{"formula": "AgY3SiSe7", "sg": "#173", "xc": "r²SCAN+rVV10", "shear modulus [GPa]": 31, "Young's modulus [GPa]": 80}
{"formula": "LiZr2Ta2C3O2", "sg": "P3m1", "xc": "r2SCAN", "shear modulus [GPa]": 82, "Young's modulus [GPa]": 216}
{"formula": "AlYLa2O6", "sg": "#36", "xc": "r²SCAN+rVV10", "shear modulus [GPa]": 56, "Young's modulus [GPa]": 147}
{"formula": "Hf3N4", "sg": "C2/m", "xc": "r2SCAN", "shear modulus [GPa]": 130, "Young's modulus [GPa]": 323}
{"formula": "YZr2V3N3", "sg": "Pmm2", "xc": "r2SCAN", "shear modulus [GPa]": 119, "Young's modulus [GPa]": 296}
{"formula": "Ti2FeMnAcBa3O12", "sg": "#141", "xc": "r2SCAN", "shear modulus [GPa]": 102, "Young's modulus [GPa]": 256}
{"formula": "InAgMg2", "sg": "#123", "xc": "r2SCAN", "shear modulus [GPa]": 14, "Young's modulus [GPa]": 38}
{"formula": "LiTiO(AsO4)", "sg": "Pnma", "xc": "r2SCAN", "shear modulus [GPa]": 54, "Young's modulus [GPa]": 138}
{"formula": "AlGaRu2Ge", "sg": "#141", "xc": "r2SCAN", "shear modulus [GPa]": 121, "Young's modulus [GPa]": 301}
{"formula": "CdBe3Po4", "sg": "#121", "xc": "r2SCAN", "shear modulus [GPa]": 25, "Young's modulus [GPa]": 64}
{"formula": "AlAsI4Br2", "sg": "#2", "xc": "r²SCAN+rVV10", "shear modulus [GPa]": 6, "Young's modulus [GPa]": 15}
{"formula": "LiSrBiMoO6", "sg": "P21/m", "xc": "r2SCAN", "shear modulus [GPa]": 14, "Young's modulus [GPa]": 37}
{"formula": "Bi2ZrLu", "sg": "#164", "xc": "r²SCAN+rVV10", "shear modulus [GPa]": 41, "Young's modulus [GPa]": 105}
{"formula": "TlHf21Ge2C14Sb12", "sg": "#148", "xc": "r2SCAN", "shear modulus [GPa]": 30, "Young's modulus [GPa]": 73}
{"formula": "Be2Cd2TeSe3", "sg": "#5", "xc": "r²SCAN+rVV10", "shear modulus [GPa]": 28, "Young's modulus [GPa]": 73}
{"formula": "AlGaGe2TeSe", "sg": "#160", "xc": "r²SCAN+rVV10", "shear modulus [GPa]": 23, "Young's modulus [GPa]": 56}